Formula & Space group & System & Method & Remark & Result \\
\hline
rhombohedral LaAlO3 & R-3c & Mg on Al's site next to interstitial H, charge 0, C1 symmetry, local vibrational mode: the highest of 4, mainly a stretch of O-H & r²SCAN & may depend on the cell's size and k-points & fractional contribution of the defect's hydrogen atom to the kinetic energy of the mode 0.93; normalized kinetic energy distribution (KED) weight in the mode for a neighboring O atom 0.99 Å away from the defect's H 0.07; inclination to the c axis of the motion of the hydrogen atom in the defect 46 degrees \\
4H-SiC & - & pair made of a vanadium dopant on a Si site and a P dopant on a Si site, 4H polytype, charge 0, C1 symmetry, local vibrational mode: the only one, mostly of atoms other than the defect's P, in a phonon gap & r²SCAN & - & kinetic energy distribution (KED) fraction for one carbon atom 1.76 Å from the defect's phosphorus 0.66; kinetic energy distribution (KED) fraction for one carbon atom 1.82 Å from the defect's phosphorus 0.04; kinetic energy fraction of the mode localized on a V atom near the defect 0.04; kinetic energy distribution (KED) fraction for one carbon atom 1.83 Å from the defect's phosphorus 0.03 \\
zinc-blende GaAs & F-43m & pair made of a Be dopant on a Ga site and an As-on-Ga antisite defect, charge +1, Cs symmetry, local vibrational mode: the highest of 3 & r²SCAN & - & fractional contribution of the defect's beryllium atom to the kinetic energy of the mode 0.93; proportion of the vibrational mode's kinetic energy carried by an As neighbour 2.27 Å away from the Be of the defect (greater share of 2 such neighbours) 0.03; fraction of the mode's kinetic energy on an As atom 2.27 Å from the defect's Be (smaller fraction of 2 such atoms) 0.03; angle between ⟨110⟩ and the displacement of the defect Be atom 0 degrees \\
cuprite (Cu2O) & - & pair made of an interstitial H atom and a Na dopant on a Cu site, charge +1, C1 symmetry, local vibrational mode: the 6th highest of 6, mostly of atoms other than the defect's H, in a phonon gap & r²SCAN & the structure may be metastable in r2SCAN; may lie within the host's longitudinal optical band & normalized kinetic energy distribution (KED) weight in the mode for a neighboring O atom 0.98 Å away from the defect's H 0.54; kinetic energy fraction of the mode localized on a Cu atom near the defect 0.16; fractional contribution of the defect's hydrogen atom to the kinetic energy of the mode 0.07 \\
wurtzite GaN & - & pair made of a N interstitial and a B dopant on a Ga site, charge +1, Cs symmetry, local vibrational mode: the 5th highest of 8, in a phonon gap & r²SCAN & - & normalized kinetic energy distribution (KED) weight in the mode for a neighboring N atom 1.65 Å away from the defect's B 0.27; fractional contribution of the defect's nitrogen atom to the kinetic energy of the mode 0.18; normalized kinetic energy distribution (KED) weight in the mode for a neighboring N atom 1.60 Å away from the defect's B 0.15; normalized kinetic energy distribution (KED) weight in the mode for a neighboring N atom 1.61 Å away from the defect's B 0.15; normalised kinetic energy distribution (KED) weight in the mode for a neighbouring N atom 1.27 Å away from the defect's N 0.07; fractional contribution of the defect's boron atom to the kinetic energy of the mode 0.07 \\
cubic CaF2 & - & pair made of a F interstitial and an O dopant on a F site, charge 0, C3v symmetry, local vibrational mode: the only one found about its light atoms, mainly a stretch of F-O & r²SCAN & the ground state's spin is unsure; the defect has a further local mode, which wasn't calculated & fractional contribution of the defect's oxygen atom to the kinetic energy of the mode 0.55; fractional contribution of the defect's fluorine atom to the kinetic energy of the mode 0.45; angle between ⟨111⟩ and the displacement of the defect O atom 0 degrees \\
zinc-blende InP & - & pair made of a P vacancy and a C dopant on a P site, charge 0, C1 symmetry, local vibrational mode: the highest of 3, mainly a stretch of In-C & r²SCAN & - & fractional contribution of the defect's carbon atom to the kinetic energy of the mode 0.95; normalized kinetic energy distribution (KED) weight in the mode for a neighboring In atom 2.17 Å away from the defect's C 0.03; angle between ⟨100⟩ and the displacement of the defect C atom 23 degrees \\
polar orthorhombic HfO2 & Pca21 & Si dopant on a Hf site, charge -1, C1 symmetry, local vibrational mode: the only one, mainly a stretch of O-Si & r²SCAN & may lie within the host's longitudinal optical band & normalized kinetic energy distribution (KED) weight in the mode for a neighboring O atom 1.68 Å away from the defect's Si 0.61; fractional contribution of the defect's silicon atom to the kinetic energy of the mode 0.19 \\
2H-WSe2 & - & pair made of a P dopant on a Se site and a Mo dopant on a W site, 2H polytype, at the measured lattice, charge -1, Cs symmetry, local vibrational mode: the 3rd highest of 4 & r²SCAN & - & fractional contribution of the defect's phosphorus atom to the kinetic energy of the mode 0.76; kinetic energy distribution (KED) fraction for one molybdenum atom 2.44 Å from the defect's phosphorus 0.16; kinetic energy distribution (KED) fraction for one tungsten atom 2.43 Å from the defect's phosphorus 0.04; inclination to the c axis of the motion of the phosphorus atom in the defect 84 degrees \\
wurtzite AlN & P63mc & pair made of a N vacancy and a B dopant on an Al site, charge +1, Cs symmetry, local vibrational mode: the highest of 2 & r²SCAN & may lie within the host's longitudinal optical band & fractional contribution of the defect's boron atom to the kinetic energy of the mode 0.57; proportion of the vibrational mode's kinetic energy carried by an N neighbour 1.53 Å away from the B of the defect (greater share of 2 such neighbours) 0.13; fraction of the mode's kinetic energy on an N atom 1.53 Å from the defect's B (smaller fraction of 2 such atoms) 0.06; normalized kinetic energy distribution (KED) weight in the mode for a neighboring N atom 1.54 Å away from the defect's B 0.05; inclination to the c axis of the motion of the boron atom in the defect 61 degrees \\
cubic ZnSe & - & pair made of a Li dopant on a Zn site and an Al dopant on a Zn site, charge 0, Cs symmetry, local vibrational mode: the 6th highest of 6 & r²SCAN & - & fractional contribution of the defect's aluminum atom to the kinetic energy of the mode 0.82; higher of the kinetic energy distribution (KED) fractions for the 2 selenium atoms 2.42 Å from the defect's aluminum 0.07; kinetic energy fraction of the mode localized on the smaller contributor of the 2 Se neighbors at 2.42 Å from the defect Al 0.07; angle between ⟨110⟩ and the displacement of the defect Al atom 0 degrees \\
zinc-blende GaSb & F-43m & pair made of a Sb vacancy and a Si dopant on a Sb site, charge 0, C1 symmetry, local vibrational mode: the 3rd highest of 3 & r²SCAN & - & fractional contribution of the defect's silicon atom to the kinetic energy of the mode 0.75; kinetic energy distribution (KED) fraction for one gallium atom 2.46 Å from the defect's silicon 0.14; kinetic energy distribution (KED) fraction for one gallium atom 2.39 Å from the defect's silicon 0.08; angle between ⟨110⟩ and the displacement of the defect Si atom 16 degrees \\